Calculated properties

| Crystal | Space group | lab value | Functional | Result |
|---|---|---|---|---|
| Ba2NbTe4 | P21/m | - | r2SCAN+rVV10 | density 5.42 g/cm³; energy above competing phases 163 meV/atom; cohesive energy 4.31 eV/atom; states at Fermi level 0.19 per eV per atom |
| hexagonal elpasolite Cs2NaCrF6 | - | - | DFT-PBE | density 4.20 g/cm³; energy above competing phases -29 meV/atom; cohesive energy 4.18 eV/atom |
| cobalt monoboride | I41/amd, no. 141 | CoB (orthorhombic, Pnma): density = 7.25 g/cm³ | DFT-r2SCAN | density 7.55 g/cm³; energy above competing phases 36 meV/atom; cohesive energy 5.71 eV/atom; states at Fermi level 0.38 per eV per atom |
| Cu2IO6 | C2/m, no. 12 | - | DFT-r2SCAN | density 5.32 g/cm³; energy above competing phases 108 meV/atom; cohesive energy 3.25 eV/atom; states at Fermi level 0.34 per eV per atom |
| Mn2OsPt | I4/mmm | - | DFT-PBE | density 15.14 g/cm³; energy above competing phases 69 meV/atom; cohesive energy 5.61 eV/atom; states at Fermi level 0.47 per eV per atom |
| Li3MgNbO5 | P-1, no. 2 | - | r2SCAN+U | density 3.87 g/cm³ |
| Cs2LiMnO4 | Cmc21, no. 36 | - | r2SCAN+U | density 4.39 g/cm³; energy above competing phases -3 meV/atom |
| WReB2 | Amm2, no. 38 | - | DFT-r2SCAN | density 16.00 g/cm³; energy above competing phases 161 meV/atom; cohesive energy 7.19 eV/atom; states at Fermi level 0.39 per eV per atom |
| LuCuCl4 | I41/a | - | r2SCAN+rVV10 | density 5.02 g/cm³; energy above competing phases 48 meV/atom; cohesive energy 4.24 eV/atom |
| Cs2YCuSb2 | P-4m2, no. 115 | - | DFT-r2SCAN | density 4.99 g/cm³; energy above competing phases 89 meV/atom; cohesive energy 3.08 eV/atom |
| Ta6Te2Se | Pmmn, no. 59 | - | r2SCAN+rVV10 | density 12.60 g/cm³; energy above competing phases 2 meV/atom; cohesive energy 6.76 eV/atom; states at Fermi level 0.68 per eV per atom |
| TiRuAs | Ima2, no. 46 | - | r2SCAN+rVV10 | density 8.43 g/cm³; energy above competing phases -38 meV/atom; cohesive energy 5.70 eV/atom; states at Fermi level 0.50 per eV per atom |
| SrCrO2 | P4/mmm | - | DFT-r2SCAN | density 5.27 g/cm³; cohesive energy 5.27 eV/atom |
| Na4MnFeO6 | C2, no. 5 | - | r2SCAN+U | density 3.92 g/cm³ |
| Cs2Zr(PO4)2 | P-3m1, no. 164 | - | r2SCAN+rVV10 | density 3.78 g/cm³; energy above competing phases -31 meV/atom; cohesive energy 5.74 eV/atom |
| Tl2GdInTe4 | I-42m, no. 121 | - | r2SCAN+rVV10 | density 7.46 g/cm³; energy above competing phases 95 meV/atom; cohesive energy 3.46 eV/atom |
| AgVF6 | R-3 | - | r2SCAN+rVV10 | density 4.79 g/cm³; energy above competing phases 9 meV/atom; cohesive energy 4.24 eV/atom |
| Sc3CrO6 | R-3, no. 148 | - | r2SCAN+U | density 4.14 g/cm³; energy above competing phases -7 meV/atom |
| La2ICl2 | C2/m | - | r2SCAN+rVV10 | density 4.75 g/cm³; cohesive energy 4.53 eV/atom |
| Cr2O3F | Amm2, no. 38 | - | r2SCAN+U | density 4.74 g/cm³; states at Fermi level 0.166 per eV per atom |
| Ti2O3Cl2 | I213, no. 199 | - | DFT-r2SCAN | density 1.67 g/cm³; energy above competing phases 77 meV/atom; cohesive energy 5.64 eV/atom |
| molybdenum monophosphide | P-6m2, no. 187 | density = 7.34 g/cm³ (hexagonal, 298 K) | DFT-r2SCAN | density 7.31 g/cm³; energy above competing phases -132 meV/atom; cohesive energy 5.22 eV/atom; states at Fermi level 0.37 per eV per atom |
| Cs2Ca8Pb3Bi2 | I4/mmm | - | DFT-PBE | density 4.42 g/cm³; energy above competing phases 27 meV/atom; cohesive energy 2.65 eV/atom |
| FeTiO4 | I41md | - | r2SCAN+U | density 4.51 g/cm³; energy above competing phases 101 meV/atom |